bare Ru(0001), one impact of a neutral 25 eV F atom, incident along the normal, on a line that passes 0.77 Å from Ru at the top and 1.30 Å from Ru 2.0 Å below the top, slab at 0 K; r²SCAN molecular dynamics (remark: not checked against measurements; one trajectory, not a mean); number of the slab's bonds left broken 0.00
pristine GaN(10-10), one impact of a neutral 15 eV Ar atom, incident along the normal, aimed at a point 0.1 Å from the middle of the widest gap between the top atoms, on a line that passes 1.64 Å from N at the top and 1.73 Å from Ga 0.3 Å below the top, slab at 0 K; r²SCAN molecular dynamics (remark: not checked against measurements; one trajectory, not a mean); number of the slab's bonds left broken 0.00
low-quartz SiO2(0001) with 9.7 geminal silanols per square nanometre, in which 6.3 OH per square nanometre have been exchanged for Cl, one impact of a neutral 50 eV Ar atom, incident along the normal, aimed at a point 0.1 Å from the highest Si atom, on a line that passes 1.97 Å from Cl 2.7 Å above the top and 1.32 Å from H 1.7 Å above the top, slab at 0 K; r²SCAN molecular dynamics (remark: not checked against measurements; a longer run might end differently; one trajectory, not a mean); number of the slab's bonds left broken (between the atoms that remain, after relaxing) 3; number of new bonds in the slab (between the atoms that remain, after relaxing) 3
monolayer of WS2, one impact of a neutral 25 eV H atom, incident along the normal, aimed at a point 0.1 Å from the highest W atom, on a line that passes 1.77 Å from S at the top and 1.80 Å from S at the top, slab at 0 K; r²SCAN molecular dynamics (remark: not checked against measurements; one trajectory, not a mean); number of the slab's bonds left broken 0.00
Br-passivated 2×1 Si(100) surface with each dimer atom capped by a single Br, one impact of a neutral 25 eV Xe atom, incident along the normal, on a line that passes 0.93 Å from Br 2.1 Å above the top and 0.70 Å from Si at the top, slab at 0 K; r²SCAN molecular dynamics (remark: not checked against measurements; one trajectory, not a mean); number of the slab's bonds left broken (between the atoms that remain, after relaxing) 2; number of new bonds in the slab (between the atoms that remain, after relaxing) 2
WSe2 (monolayer), one impact of a neutral 25 eV H atom, incident along the normal, aimed at a point 0.1 Å from the highest W atom, on a line that passes 1.84 Å from Se at the top and 1.87 Å from Se at the top, slab at 0 K; r²SCAN molecular dynamics (remark: not checked against measurements; one trajectory, not a mean); number of the slab's bonds left broken 0.00